First-principles data

[r2SCAN-D4//ωB97X-D3(BJ)] gas-phase ion-pair formation e⁻ + BMeI2 → BI2⁺ + CH3⁻ + e⁻ (remark: not checked against measurements): thermodynamic threshold energy at 0 K = 11.05 eV
[ωB97X-D3(BJ)] transition state of the gas-phase oxidative addition Rh(MeCp) + NH3 → RhH(MeCp)(NH2), singlet path: breaking N–H bond length = 1.38 Å, N-H Mayer bond order (breaking bond) = 0.46, forming Rh–N bond length = 2.03 Å, Mayer bond order of the incipient Rh···N bond = 0.52, forming Rh–H bond length = 1.61 Å, Mayer bond order of the incipient Rh···H bond = 0.54
[PBEsol on rescaled r2SCAN geometries] Au in Fm-3m, free-standing 1.31 nm diameter [111] nanowire, 55 atoms per repeat (remark: not checked against measurements): energy ΔE above the bulk crystalline phase (T = 0 K) = 0.409 eV/atom, effective surface energy γ_eff at 0 K (excess energy per nominal area) = 1.25 J m⁻²
[r²SCAN] a-In–Ga–Zn–O with cation ratio In:Ga:Zn = 1:1:4, Zn atom (bonded to 4 O; 3.50 Å from the defect) at interstitial H (charge -1; as H on metal; nearest metals Zn at 1.7 Å, Zn at 1.7 Å, In at 2.8 Å, Ga at 3.0 Å and Zn at 3.4 Å) (remark: not checked against measurements; a learned potential made the glass; usually not the lowest form at this charge; without the cell's charged background, about 0.2 eV higher per unit of positive charge; with the core hole its sign may differ): initial-state Zn 1s binding energy relative to the average for zinc in the defect-free film = -0.43 eV, defect-induced initial-state shift in the Zn 1s binding energy of the same atom = -0.01 eV